DFT results

Task: estimate the DD-RSH-CAM result for a Cr(Si) center in α-trisilicon tetranitride (on the 6c site with 4 N neighbours at a mean 1.74 Å) (remark: this method missed its lab check on levels).
Answer: emission FWHM at 300 K for electron capture in charge state 0 0.81 eV

Task: estimate the TASK result for missing O atom with N added, near the boundary of amorphous HfO2 on amorphous InGaZn4O7 (2.7 Å into the amorphous InGaZn4O7 from interface 1) (remark: one site in one model; a metastable level in HSE06; includes a wider rearrangement of the stack; the same calculation in HSE06 missed its lab check).
Answer: thermodynamic charge-state transition energy (+2/+1) measured from the valence band top of amorphous InGaZn4O7 1.12 eV